{"compound": "YCo2NiGa4", "space_group": "R-3m", "system": "-0.5% uniaxial strain along [0001]", "method": "GGA-PBEsol", "near-Fermi-level density of states (DOS, window half-width ≈ 0.2 eV) [states/eV per atom]": 0.575, "strain energy E_s [meV/atom]": 0.159, "uniaxial stress σ (positive in tension) [GPa]": -0.712}
{"compound": "Ta2MoCo9", "space_group": "R3m", "method": "r²SCAN", "V/N [Å3/atom]": 11.5}
{"compound": "C4HN5", "space_group": "P21/c", "method": "r²SCAN+D3(BJ)", "ΔH_f [eV per atom]": 0.34}
{"compound": "hexagonal molybdenum mononitride", "space_group": "P6₃/mmc", "system": "-1% isotropic strain within the (112̄0) plane", "method": "r²SCAN", "strain perpendicular to the (112̄0) plane [%]": 0.715}